Calculated properties

HSE06 hybrid DFT run on Mg1 O1 Y3 (Pm-3m, No. 221) (remark: without LO-TO splitting) finished: highest Γ-point phonon frequency = 352 cm⁻¹
r2SCAN meta-GGA run on ordered HfSn0.5Ge0.5O4 (C222, No. 21) finished: average ε∞ = 3.875, directionally averaged long-wavelength refractive index = 1.968
r2SCAN meta-GGA run on Cu4 Ir1 Nb1 (F-43m, No. 216) finished: orientation-averaged ρλ product = 51.14 10⁻¹⁶ Ω m²
rVV10 run on ordered SnZr0.5Ti0.5S2Se2 (C2/m, No. 12) finished: lowest q = 0 optical phonon frequency ν_opt (minus sign if imaginary) = -33.76 cm⁻¹
r2SCAN+D3(BJ) run on GeSiC2 (P-4m2), +1.2% biaxial strain in the (001) plane finished: strain energy = 4.049 meV atom⁻¹, mean in-plane stress σ∥ (positive = tensile) = 4.915 GPa
MACE-MPA-0 (machine-learned potential) run on Ag2 Pb1 S3 (Cmc21, No. 36) finished: E_f = -0.09 eV/atom
r2SCAN meta-GGA run on Nb3WSn2 (Amm2) finished: volume = 18.6 Å³/atom
HSE06 hybrid DFT run on ordered FrAuSe0.25S0.75 (Imm2, No. 44) (remark: doubtful: it includes the strain energy of another functional's geometry) finished: ΔH_mix relative to FrAuSe (Cmcm) and FrAuS (Cmcm) = 1.361 meV atom⁻¹
r2SCAN+D4 run on Li1 S1 Tl1 (P3m1, No. 156), under +2.25% shear between [0001] and [1-100] finished: static εr = 13.6
DFT (PBEsol) run on ordered Cd0.5Zn0.5S0.25Se0.75 (P3m1, No. 156) finished: lowest q = 0 optical phonon frequency ν_opt (minus sign if imaginary) = 29.02 cm⁻¹
MACE-MPA-0 (machine-learned potential) run on BaLaFeO4 (I4mm) finished: volume = 15.1 Å³/atom
r2SCAN meta-GGA run on Be1 Cu2 Ge1 Se1 Te3 (P1, No. 1) finished: calculated density = 5.748 g/cm³, mean NN distance = 2.396 Å, lattice parameter a = 5.813 Å, b = 5.835 Å, lattice constant c = 7.012 Å, average distance from Te to its 4 nearest neighbors = 2.550 Å
r2SCAN+SOC run on C4 Ti1 W3 (Amm2, No. 38) finished: volume = 10.5 Å³/atom
HSE06 hybrid DFT run on F6 Rb1 Sc1 Sn1 (P1, No. 1) finished: calculated VBM–CBM gap = 5.81 eV
HSE06+BSE run on Ba2PbF6 (Immm), +1.6% biaxial strain in the (010) plane finished: Eb^exc of the direct-exciton ground state = 1.440 eV, lowest bright exciton energy = 5.158 eV, refractive index at 589 nm including excitonic effects = 1.716
HISS run on CuCl3 (C2/m), -2.4% uniaxial strain along [001] finished: magnetization M = 0.00 μB per atom